DFT results

formula; symmetry; theory; computed difference between the direct and fundamental band gaps (LAK) [eV]
InSn2I5; I4/mcm, no. 140; LAK; 0.16